Task: estimate the r2SCAN+SOC result for BPSe4 (I222).
Answer: valence spin splitting 0.00 meV and conduction spin splitting 0.00 meV

Task: estimate the r2SCAN+SOC result for C26H18I2N2Pd (P-1).
Answer: valence spin splitting 0.00 meV, valence spin splitting coefficient α 0.00 eV Å, conduction spin splitting 0.00 meV and conduction spin splitting coefficient α 0.00 eV Å

Task: estimate the r2SCAN+SOC result for Na3TlAt4 (Cmmm).
Answer: valence spin splitting 0.00 meV, valence spin splitting coefficient α 0.00 eV Å, conduction spin splitting 0.00 meV and conduction spin splitting coefficient α 0.00 eV Å

Task: estimate the r2SCAN+SOC result for CsAlTe2 (cesium aluminum telluride) (C2/c).
Answer: valence spin splitting 0.00 meV, valence spin splitting coefficient α 0.00 eV Å, conduction spin splitting 0.00 meV and conduction spin splitting coefficient α 0.00 eV Å

Task: estimate the r2SCAN+SOC result for Rb3LaAs2O6 (P-3m1).
Answer: valence spin splitting 0.00 meV, valence spin splitting coefficient α 0.00 eV Å, conduction spin splitting 0.00 meV and conduction spin splitting coefficient α 0.00 eV Å

Q: What does r2SCAN+SOC give for CsNaRe2O8 (P-3m1)?
A: The valence spin splitting is 0.00 meV, the valence spin splitting coefficient α is 0.00 eV Å, the conduction spin splitting is 0.00 meV and the conduction spin splitting coefficient α is 0.00 eV Å.

Q: What does r2SCAN+SOC give for C14H14S2 (P21)?
A: The valence spin splitting is 1 meV and the conduction spin splitting is 1 meV.

Task: estimate the r2SCAN+SOC result for PbGe2I6 (R-3m).
Answer: valence spin splitting 0.00 meV, valence spin splitting coefficient α 0.00 eV Å, conduction spin splitting 0.00 meV and conduction spin splitting coefficient α 0.00 eV Å

Q: What does r2SCAN+SOC give for AgInSeS (Cc)?
A: The valence spin splitting is 9 meV, the valence spin splitting coefficient α is 0.25 eV Å, the conduction spin splitting is 1 meV and the conduction spin splitting coefficient α is 0.24 eV Å.

Q: What does r2SCAN+SOC give for C14H13N3OS (P-1)?
A: The valence spin splitting is 0.00 meV, the valence spin splitting coefficient α is 0.00 eV Å, the conduction spin splitting is 0.00 meV and the conduction spin splitting coefficient α is 0.00 eV Å.

Q: What does r2SCAN+SOC give for C14H14O4 (P-1)?
A: The valence spin splitting is 0.00 meV, the valence spin splitting coefficient α is 0.00 eV Å, the conduction spin splitting is 0.00 meV and the conduction spin splitting coefficient α is 0.00 eV Å.

Task: estimate the r2SCAN+SOC result for C4H5N3O5 (P-1).
Answer: valence spin splitting 0.00 meV, valence spin splitting coefficient α 0.00 eV Å, conduction spin splitting 0.00 meV and conduction spin splitting coefficient α 0.00 eV Å

Q: What does r2SCAN+SOC give for C10H8N8Pt (C2/c)?
A: The valence spin splitting is 0.00 meV, the valence spin splitting coefficient α is 0.00 eV Å, the conduction spin splitting is 0.00 meV and the conduction spin splitting coefficient α is 0.00 eV Å.

Q: What does r2SCAN+SOC give for CaTc2O8 (calcium technetium oxide) (P-3m1)?
A: The valence spin splitting is 0.00 meV, the valence spin splitting coefficient α is 0.00 eV Å, the conduction spin splitting is 0.00 meV and the conduction spin splitting coefficient α is 0.00 eV Å.

Q: What does r2SCAN+SOC give for C10H2F4 (P21/c)?
A: The valence spin splitting is 0.00 meV, the valence spin splitting coefficient α is 0.00 eV Å, the conduction spin splitting is 0.00 meV and the conduction spin splitting coefficient α is 0.00 eV Å.

Q: What does r2SCAN+SOC give for NaAgZnCl4 (sodium silver zinc chloride) (Imma)?
A: The valence spin splitting is 0.00 meV, the valence spin splitting coefficient α is 0.00 eV Å, the conduction spin splitting is 0.00 meV and the conduction spin splitting coefficient α is 0.00 eV Å.